Simulation summary

## MgSn2As2 [R-3m], (11-20) slab, 4.0 Å thin film
HSE results
remark: doubtful: this k-mesh is coarse for a metal
CBM depth below vacuum: 4.3 eV

## In6Ga2TeSe7, 2D sheet
AM05 results
remark: doubtful
CBM depth below vacuum: 4.0 eV